Calculated properties

According to DFT (PBEsol), monoclinic CaPtAs2O8 (C2/m) (under biaxial strain of +2% in the (001) plane) has a lowest optical phonon at the zone centre (negative if imaginary) of 76.75 cm⁻¹, a mean electronic relative permittivity of 4.340 and a long-wavelength refractive index (mean over directions) of 2.083.